First-principles data

At the r2SCAN meta-GGA level, the Σ73 (1 1 12)[1-10] symmetric tilt grain boundary in bcc W shows a shortest W-W contact of 2.60 Å.

According to r²SCAN+rVV10, RuCp2 adsorbed on bare In0.5Ga0.5As(110) (coverage 0.69 per nm², intact) (remark: the alloy is an ordered stand-in) has a deformation energy of the substrate of 0.05 eV, a distortion energy of the adsorbate, E_dist,ads of 0.02 eV, an interaction energy of adsorbate and substrate frozen in their adsorbed geometries of -0.85 eV and a nonlocal correlation contribution to the adsorption energy (dispersion) of -0.45 eV.

At the DD-RSH-CAM level, substitutional Rh on the Ga site in CuAu-ordered GaAlAs2 (an ordered alloy) (remark: less sure for a partly filled d or f shell) shows an ε(+1/0) − Ev of 0.43 eV, an Ec − ε(+1/0) of 1.61 eV, an ε(0/-1) − Ev of 0.75 eV and an Ec − ε(0/-1) of 1.29 eV.

At the r²SCAN-D4//ωB97X-D3(BJ) level, the gas-phase dissociation LaHEt2 → LaEt2 + H (remark: not checked against measurements) shows a BDE(0 K) of 2.90 eV.

At the HSE06 hybrid DFT level, erbium-doped wurtzite AlN (8.33% of cation sites) (stress-free, one quasi-random Al44Er4N48 cell, single domain) (remark: not checked against measurements) shows an elastic stiffness constant C11 of 361 GPa, an elastic stiffness constant C12 of 141 GPa, an elastic stiffness constant C13 of 117 GPa, an elastic stiffness constant C33 of 326 GPa and an elastic stiffness constant C44 of 111 GPa.

According to r²SCAN+rVV10, bis(ethylcyclopentadienyl)ruthenium adsorbed on a full inhibitor layer of hexamethyldisilazane (bound by SiMe3(NHSiMe3) + H* → SiC3H9* + SiC3H11N; 2.8 per nm²) on amorphous SiO2 with 4.1 OH per nm² (1.45 nm² cell) (remark: not checked against measurements; one patch of a glass that a learned potential made; the slab has a lower form) has an adsorption energy for molecular (undissociated) adsorption, negative if favorable of -0.61 eV.

According to r²SCAN+rVV10, Ti(0001) with adsorbed H2S and no other surface species or termination layer (coverage 0.84 per nm², intact) (remark: the slab's magnetism is unchecked; the slab's magnetism is probably much exaggerated; at best metastable, as a reacted form is lower in r2SCAN+rVV10) has a deformation energy of the substrate of 0.04 eV, a distortion energy of the adsorbate, E_dist,ads of 0.03 eV, an interaction energy of adsorbate and substrate frozen in their adsorbed geometries of -1.08 eV, a nonlocal correlation contribution to the adsorption energy (dispersion) of -0.19 eV, a ΔZPE of adsorption of 0.07 eV and a highest harmonic ν̃ of the adsorbate of 2383 1/cm.

At the harmonic transition-state theory on rev-vdW-DF2 level, the reaction Al(C2H5)3I* → Al(C2H5)2I* + C2H5* on Al-terminated γ-TiAl(110) (remark: this method missed its lab check on barriers) shows a lg(k_fwd/s⁻¹) at 200 °C of 7.2, a lg(k_fwd/s⁻¹) at 300 °C of 8.1, a lg(k_fwd/s⁻¹) at 400 °C of 8.8 and a log10 of the reverse reaction rate per site in s⁻¹ at unit coverages and 300 °C of 5.0.

According to transition-state theory on r²SCAN+rVV10, tetrakis(dimethylamido)hafnium adsorbed on a full inhibitor layer of iodoethane (bound by EtI → C2H5* + I*; 1.7 per nm²) on amorphous HfO2 with 6.7 OH/nm² (1.19 nm² cell, gas at 10 Pa) (remark: not checked against measurements; crowded by its periodic images; one patch of a glass that a learned potential made; with estimated vibrations) has a log10 of the equilibrium site occupancy (fraction of sites) by the intact molecule at 250 °C, neglecting reactions of -13.6.

According to LAK on r²SCAN geometries, an In atom (bonded to 5 O; 3.83 Å from the defect) at an O vacancy holding two H (charge 0; as two H on metals; the missing O was bonded to 1 Ga and 2 Zn; nearest metals Zn at 1.7 Å, Ga at 2.2 Å, Zn at 2.6 Å, Zn at 3.3 Å and Ga at 3.7 Å) in low-density amorphous InGaZnO4 (5.53 g/cm³) (remark: such values missed their lab check, which had only other elements; a learned potential made the glass; includes a lasting rearrangement of the glass) has an indium-115 quadrupolar coupling C_Q of 177 MHz.

According to transition-state theory with Eckart tunneling on PW6B95-D3(BJ)//ωB97X-D3(BJ), the gas-phase protolysis Al(CH3)3 + HCl → Al(CH3)2Cl + CH4 (remark: the same calculation in ωB97M-V missed its lab check on rates; overstated, as the saddle lies below the reactants) has a log₁₀[k∞(100 °C)/(cm³ molec⁻¹ s⁻¹)] of -12.6, a log₁₀[k∞(200 °C)/(cm³ molec⁻¹ s⁻¹)] of -12.6, a log₁₀[k∞(300 °C)/(cm³ molec⁻¹ s⁻¹)] of -12.6 and a log₁₀[k∞(400 °C)/(cm³ molec⁻¹ s⁻¹)] of -12.6.

According to ωB97M-V//ωB97X-D3(BJ), the gas-phase MoO2I2···AlH(CH3)2 adduct formed prior to ligand exchange to MoH(O)2I and Al(CH3)2I (singlet) (remark: not checked against measurements) has a ΔH_298 with respect to the isolated reactants of -82.9 kJ mol⁻¹.

At the r²SCAN + SOC level, TaPd2 (Immm, orthorhombic) (r2SCAN structure, axes a < b < c) shows a Sharvin conductance per unit area through the (001) plane of 0.467 ×10¹⁵ S/m², a Sharvin conductance per unit area through the (100) plane of 0.903 ×10¹⁵ S/m², a Sharvin conductance per unit area through the (010) plane of 0.883 ×10¹⁵ S/m², a Sharvin conductance per unit area through the (110) plane of 0.890 ×10¹⁵ S/m², a Sharvin conductance per unit area through the (101) plane of 0.888 ×10¹⁵ S/m² and a Sharvin conductance per unit area through the (011) plane of 0.827 ×10¹⁵ S/m².

According to ωB97M-V/SMD//B3LYP-D4 with no outer waters, the aqueous conversion of [Ta(H2PO2)(OH)4(H2O)] (octahedral, singlet, ligand bound by 1 O) to [TaO(H2PO2)(OH)2(H2O)] (square pyramidal, singlet, ligand bound by 1 O) (balanced by liquid water; ligand, in any protonation state: hypophosphite) (remark: not checked against measurements) has a ΔG°(25 °C) of 26.8 kJ mol⁻¹.

According to DD-RSH-CAM, substitutional Mn on the C site in 4H-silicon carbide (P63mc, hexagonal) (on the 2a site with 4 Si neighbours at a mean 1.89 Å) (remark: less sure for a partly filled d or f shell; this method missed its lab check) has an ε(+3/+2) − Ev of 0.58 eV, an Ec − ε(+3/+2) of 2.76 eV, an ε(+2/+1) − Ev of 1.92 eV, an Ec − ε(+2/+1) of 1.42 eV, an ε(+1/0) − Ev of 2.70 eV and an Ec − ε(+1/0) of 0.64 eV.

At the HSE06 on r²SCAN geometries level, heavily N-doped 4H-SiC (P6_3mc) with 2.08% substitution on the C sublattice (1.0×10²¹ cm⁻³) (periodic array of neutral dopants, site beside 4 Si (quasi-cubic), at the undoped r2SCAN lattice, site symmetry 3m, no spin-orbit coupling) (remark: this method missed its lab check; another form is close in energy, and other methods may prefer it) shows a computed energy gap change of the dopant-free host with an equal number of excess electrons in a homogeneous neutralizing background of -0.034 eV, an optical effective mass of the undoped host with the same number of electrons added in a jellium background of 0.416 m_0 and a bare plasma frequency ωp of the dopant-free host with equally many electrons in jellium of 1.83 eV.

At the rev-vdW-DF2//r²SCAN+rVV10 level, AlMe3 adsorbed on AlN(10-10), with one NH2 on each top Al and one H on each top N (coverage 1.08 per nm², intact) (remark: not checked against measurements) shows an adsorption energy referenced to half a gas-phase Al2Me6 dimer of -0.79 eV.

At the B3LYP-D4/C-PCM with no outer waters level, aqueous-phase [Ti(H2NSO3)(OH)3(H2O)2] (distorted octahedral, singlet, ligand bound by 1 amide N; ligand, in any protonation state: sulfamate) shows a highest harmonic vibrational frequency of 3824 1/cm.

At the optB88-vdW//rev-vdW-DF2 level, CCHCHCH(O)CC adsorbed on Mo(321) (remark: the same calculation in rev-vdW-DF2 missed its lab check) shows a ΔEf (vs. CH4(g), H2O(g), H2(g)) of 4.62 eV.

According to optB88-vdW//rev-vdW-DF2, Mo((CH3)3CN)(NH3) adsorbed on Mo/N-terminated β-Mo2N(001) (remark: the same calculation in rev-vdW-DF2 missed its lab check) has an E_f (vs. Mo(s), CH4(g), NH3(g), H2(g)) of 1.65 eV.

According to PBEsol (partly with r²SCAN force constants) + T-matrix and Boltzmann transport, Zn in an interstitial position in diamond cubic silicon (charge +1, 1 unpaired electron, no free-carrier scattering, 1e20 defects/cm³) (remark: the same calculation in r2SCAN missed its lab check on dopants that give free carriers; leaves out scattering by the defect's spin or reorientation) has a mean inverse phonon lifetime at 1 THz from defect-induced force-constant changes alone of 0.019 ns⁻¹, a mean inverse phonon lifetime at 1.5 THz from defect-induced force-constant changes alone of 0.11 ns⁻¹, a mean inverse phonon lifetime at 2 THz from defect-induced force-constant changes alone of 0.44 ns⁻¹, a mean inverse phonon lifetime at 3 THz from defect-induced force-constant changes alone of 32 ns⁻¹, a mean inverse phonon lifetime at 4 THz from defect-induced force-constant changes alone of 29 ns⁻¹ and a mean inverse phonon lifetime at 6 THz from defect-induced force-constant changes alone of 45 ns⁻¹.

At the HSE06 on r²SCAN geometries level, an O atom (bonded to 2 In and 2 Zn at 1.94 to 2.22 Å) in a-InGaZnO (In:Ga:Zn = 4:2:3) (defect-free, quenched sample 3) (remark: such values missed their lab check; a learned potential made the glass) shows a C_Q(¹⁷O) of -1.67 MHz.

At the PBEsol + SOC + Landauer transport level, the WSi2–O–WSi2 sandwich with C11b-structure (110) leads and 15.5 interlayer atoms per nm² (listed from the bottom up, close-packed rows parallel) (remark: the same calculation in r2SCAN missed its lab check on sharp joins of pure metals; an idealized interface; sensitive to the cell, as the crystal has few channels; may not be converged; a lower structure may exist) shows an area-normalized resistance of 60.6 fΩ m², an electron reflection coefficient R (mean) of 89.0 % and a Landauer–Büttiker conductance per unit area of 0.01468 ×10¹⁵ S/m².

According to r2SCAN meta-GGA, the 11 O atoms (those within 4 Å of the defect) at interstitial H (charge -1; as H on metal; nearest metals Zn at 1.5 Å, Zn at 1.9 Å, Zn at 2.3 Å, In at 2.7 Å and Zn at 3.3 Å) in a-InGaZnO (In:Ga:Zn = 2:1:2) (remark: not checked against measurements; a learned potential made the glass; usually not the lowest form at this charge; includes a lasting rearrangement of the glass; without the cell's charged background, about 0.2 eV higher per unit of positive charge) has an average O 1s XPS binding-energy shift (initial-state approximation, referenced to the same atoms without the defect) of -0.17 eV.